Computed values

[PBE] ordered Zr0.5Hf0.5H2 [C2/m, monoclinic]: density of states at the Fermi level = 0.185 states/eV per atom
[WC] bismuth-V, pressurized to 0.5 GPa: density of states at the Fermi level = 0.643 states/eV per atom, mean Fermi velocity = 13.74 10⁵ m/s
[PBEsol] Rh2PtRu3 [P3m1, trigonal], (0001) biaxial strain, ε∥ = -3%, ε⊥ = 0: density of states at the Fermi level = 1.083 states/eV per atom
[LDA] SbO2 [Fm-3m], on the lattice of BiO2: density of states at the Fermi level = 0.593 states/eV per atom, mean Fermi velocity = 3.277 10⁵ m/s
[PBE] WVO5 [I4mm, tetragonal], pressurized to 3 GPa: density of states at the Fermi level = 0.314 states/eV per atom, spin polarisation near the Fermi level = 5.72 %
[r²SCAN] AlZnCuP2 [Pmmm, orthorhombic]: density of states at the Fermi level = 0.377 states/eV per atom
[r²SCAN] WC-type tantalum nitride, ε_biax = +2.4% in the (0001) plane: density of states at the Fermi level = 0.030 states/eV per atom, energy relative to the unstrained cell = 30.77 meV/atom, mean in-plane stress, positive in tension = 18.25 GPa
[vdW-DF2] SnHgZn2 [Cm, monoclinic]: density of states at the Fermi level = 0.322 states/eV per atom